When an H atom (neighbours Zn at 1.66 Å (which has 3 O), Zn at 1.66 Å (3 O); nearest O at 2.66 and 2.76 Å) at an O vacancy with one H 3.5 Å away (charge -1; as H on metal; the missing O was bonded to 1 In and 3 Zn; the metals nearest to the vacant site are In at 1.6 Å, In at 1.8 Å, Zn at 2.0 Å, Zn at 3.6 Å and In at 3.9 Å) in InGaZnO₄ quenched into the amorphous state at 270 K ps⁻¹ is calculated with r2SCAN meta-GGA (remark: such values missed their lab check, which had only other elements; a learned potential made the glass; metals trap two of the electrons, and in HSE06 such forms are almost never as stable as charge +1; includes a lasting rearrangement of the glass), the ²H NMR quadrupolar coupling parameter C_Q is 0.065 MHz and the quadrupolar asymmetry is 0.47.